| compound | theory | remark | Ta–N bond length in the adsorbate [angstrom] | N–H bond length in the adsorbate [angstrom] |
|---|---|---|---|---|
| Ta(HF)(NH)F4 on N-terminated ε-TaN(10-11) | rev-vdW-DF2 | a bond is so stretched that an adsorbate may be little more than its pieces; some starts fell apart, so it may be short-lived | 2.03 | 1.03 |